Simulation summary

[DFT-PBEsol] YGaO3 (space group R-3c): electron effective mass = 0.51 m_e
[SCAN+rVV10] W5Mo7 (space group P2/m), neutral W vacancy (site 3 of 4), 24-atom cell: density of states within about 0.4 eV of the Fermi level = 0.529 states/eV per atom
[HISS] InAgAu4 (space group P2/m): calculated band gap = 0.00 eV
[r²SCAN+rVV10] GeSe (space group R-3m), sheet, 4 layers: cleavage energy = 0.28 J/m2